{"formula": "Cs6P2Se5S", "sg": "Cm", "xc": "GGA-PBEsol", "excess enthalpy over a mechanical mixture of R3m Cs3PS3 and R3m Cs3PSe3 [meV atom⁻¹]": 0.899}
{"formula": "Mg3Au2Zn2", "sg": "Cmmm", "xc": "optPBE-vdW", "DOS within ~0.2 eV of EF [states/eV per atom]": 0.289}
{"formula": "MnFe3PtNi3(110) surface", "sg": "P4mm", "case": "5.5 Å thin film", "xc": "HSE06 hybrid DFT", "computed electronic band gap [eV]": 0.0}
{"formula": "TaMo3SeS5Te2", "sg": "Cm", "xc": "rev-vdW-DF2", "DOS within ~0.4 eV of EF [states/eV per atom]": 0.321}
{"formula": "YInGaN3", "sg": "P21", "case": "(001) surface, 10.6 Å film", "xc": "HSEsol", "IP [eV]": 4.2}
{"formula": "YGaAl6N8", "sg": "P-42m", "xc": "GW (G₀W₀@PBE)", "computed max. energy gap near EF [eV]": 3.586, "computed highest occupied to lowest unoccupied eigenvalue gap [eV]": 3.586}
{"formula": "InGa3N3As", "sg": "Cm", "xc": "HSE06 hybrid DFT", "DOS within ~0.4 eV of EF [states/eV per atom]": 0.037}
{"formula": "SrSb2(110) surface", "sg": "P21/m", "case": "6.4 Å thin film", "xc": "r2SCAN meta-GGA", "IP [eV]": 4.3}